- adsorbate-free Rh(111), C atom (in C6H14NSi; bonded to 3 H and C; one of 4 alike) of reacted SiH3(NiPr2) (split into C6H14NSi (on Rh) and 3 × H (on Rh)), coverage 1.01 per nm²: r²SCAN on r²SCAN+rVV10 geometries (remark: other products may be lower; the hole is probably overscreened in this small cell; a charge-transfer final state, so the main line may lie higher) Bader charge of C (with the core hole, counting its charge) -1.11 e, adsorbate's gain of Bader electrons with the core hole (which overstates the charge transfer) 0.46
- bare monoclinic ZrO2(-111), ordered monolayer of the phosphonic acid C12H27O3P (R-PO(OH)2 → RPO3H* + H*, R = dodecyl, H* on a surface anion), 4.51 molecules per nm², 2 per cell: rev-vdW-DF2 (remark: this kind of calculation missed its lab check; such tilts were far too large; a proton has passed between the heads, so the equation gives their average form) mean tilt of the tails from the surface normal 37 degrees